DFT results

[HSE06] 4H-SiC [P63mc], Be on Si's site next to P on C's site, 4H polytype, charge 0, spin 1/2, on the hexagonal site of Si and the quasi-cubic site of C, about C1 symmetry, nucleus: Be with 3 C at 1.81 to 1.85 Å and 1 P at 2.12 Å, part of the defect, 2.12 Å from the atom with the most spin: isotropic ⁹Be hyperfine coupling a = -5.74 MHz, axial ⁹Be hyperfine coupling b (A∥ = a + 2b) = -1.03 MHz, quadrupole coupling eQVzz/h of ⁹Be = 1.39 MHz, field-gradient asymmetry η = 0.20, net spin on the atom (in its Voronoi cell) = 0.061 electrons, net s spin on the atom (in its PAW sphere) = 0.004 electrons
[PBEsol on HSE06 geometries] wurtzite gallium nitride [P63mc], pair made of an In substitutional on Ga and a Be substitutional on Ga, charge 0, spin 1/2, about C1 symmetry, nucleus: Be with 3 N at 1.68 to 1.72 Å, part of the defect, 2.67 Å from the atom with the most spin: isotropic ⁹Be hyperfine coupling a = -0.23 MHz, axial ⁹Be hyperfine coupling b (A∥ = a + 2b) = -0.31 MHz, quadrupole coupling eQVzz/h of ⁹Be = 1.98 MHz, net spin on the atom (in its Voronoi cell) = 0.003 electrons
[PBEsol on HSE06 geometries] boron nitride (BN) [F-43m], pair made of a C substitutional on N and a Be substitutional on B, charge -1, spin 1/2, about C3v symmetry, nucleus: Be with 3 N at 1.63 Å and 1 C at 1.82 Å, part of the defect, 1.82 Å from the atom with the most spin: isotropic ⁹Be hyperfine coupling a = -10.4 MHz, axial ⁹Be hyperfine coupling b (A∥ = a + 2b) = -4.13 MHz, quadrupole coupling eQVzz/h of ⁹Be = 1.02 MHz, net spin on the atom (in its Voronoi cell) = 0.135 electrons